Ca₅Ge₃O (space group Fmmm), cobalt replacing germanium (8-fold site), substitution level 1/12
functional: PBEsol
density of states within about 0.4 eV of the Fermi level: 0.578 states/eV per atom
spin polarisation near the Fermi level: -15.63 %
net spin moment of the cell: 1.831 μB
largest spin moment on one atom: 1.677 μB

Ca₂Zn₇Ga (space group P-4m2), neutral vacancy on the calcium sublattice, calculated in a cell of 30 atoms
functional: HSE06
density of states within about 0.4 eV of the Fermi level: 0.353 states/eV per atom

ScPdIn5 (space group P4/mmm), neutral Sc vacancy, 28-atom cell
functional: PBEsol
density of states within about 0.4 eV of the Fermi level: 0.364 states/eV per atom

Y₃Al₂ (space group P4/mbm), neutral vacancy on the yttrium sublattice (4-fold site), calculated in a cell of 30 atoms
functional: mBEEF
density of states within about 0.4 eV of the Fermi level: 0.975 states/eV per atom